At the HSE06 level, the point defect Mn_{Si} in 4H-SiC (4H polytype, charge -2, spin 5/2, on the hexagonal site of Si, about C3v symmetry, nucleus: C with 3 Si at 1.81 to 1.82 Å and 1 Mn at 2.07 Å, 2.07 Å from the atom with the most spin, mean of 3 alike) shows a ¹³C hyperfine tensor eigenvalue with the smallest absolute value of -3.82 MHz, a principal ¹³C hyperfine coupling constant of intermediate magnitude of -7.15 MHz, a largest-magnitude principal value of the ¹³C hyperfine tensor of -7.17 MHz and a core polarisation term of the ¹³C isotropic HFCC of -0.01 MHz.
According to HSE06, O on C's site next to a vacancy of C in C (Fd-3m) (charge -1, spin 3/2, about Cs symmetry, nucleus: C with 4 C at 1.53 to 1.55 Å, 2.34 Å from the atom with the most spin, mean of 2 alike) (remark: the ground state is unsure) has a ¹³C hyperfine tensor eigenvalue with the smallest absolute value of 12.5 MHz, a principal ¹³C hyperfine coupling constant of intermediate magnitude of 12.6 MHz, a largest-magnitude principal value of the ¹³C hyperfine tensor of 16.9 MHz and a core polarisation term of the ¹³C isotropic HFCC of -1.09 MHz.